1. Mn2TiS6 [C2/m], two-dimensional (2D) nanosheet, 1 layer: TM electron affinity 5.66 eV
2. LiYF4 [I41/a], (001) surface, 10.7 Å film: vdW-DF-cx electron affinity 1.43 eV
3. Ca4PBr5 [C2/m], (010) facet, 4.2 Å film: HSE06 electron affinity 2.61 eV
4. GaIn5TeSe5 [Cm], two-dimensional (2D) nanosheet, 2 layers: LDA (remark: doubtful) electron affinity 4.74 eV